Calculated properties

formula; functional; result
breakdown of Mo(CO)5 already adsorbed on molybdenum (111) into Mo(CO)4* and CO*; harmonic transition-state theory on RPBE//rev-vdW-DF2; "log10 k_fwd (s⁻¹) at 200 °C 13.0; log10 k_fwd (s⁻¹) at 300 °C 13.1; log10 k_fwd (s⁻¹) at 400 °C 13.1; log10 of the reverse reaction rate per site in s⁻¹ at unit coverages and 300 °C 2.6"
step from cyclo[C(C(CH2)2)CH(O)CHC(CH)CHCH]* and O* (initial state) to cyclo[C(C(CH2)2)CH(O)CHC(C)CHCH]* and OH* (final state) on the Ru(0001) facet; harmonic transition-state theory on RPBE//rev-vdW-DF2; "log10 k_fwd (s⁻¹ per site, unit coverages) at 200 °C -0.8; log10 k_fwd (s⁻¹ per site, unit coverages) at 300 °C 1.7; log10 k_fwd (s⁻¹ per site, unit coverages) at 400 °C 3.4; log10 of the reverse reaction rate per site in s⁻¹ at unit coverages and 300 °C 5.1"